{"formula": "As2BaCu2", "sg": "P4/mmm, no. 123", "xc": "DFT (r2SCAN)", "colour CIELAB (L*)": 62, "colour CIELAB (a*)": -2, "colour CIELAB (b*)": -4, "colour CIELAB (C*)": 5}
{"formula": "Cu2Ga9Sc3", "sg": "Immm, no. 71", "xc": "DFT (r2SCAN)", "colour CIELAB (L*)": 82, "colour CIELAB (a*)": 1, "colour CIELAB (b*)": 3, "colour CIELAB (C*)": 3}
{"formula": "AlIrLa", "sg": "Pbcm, no. 57", "xc": "DFT (r2SCAN)", "colour CIELAB (L*)": 79, "colour CIELAB (a*)": -2, "colour CIELAB (b*)": 6, "colour CIELAB (C*)": 6}
{"formula": "MgRh3Sc2", "sg": "P-3m1, no. 164", "xc": "DFT (r2SCAN)", "colour CIELAB (L*)": 77, "colour CIELAB (a*)": 2, "colour CIELAB (b*)": 15, "colour CIELAB (C*)": 15}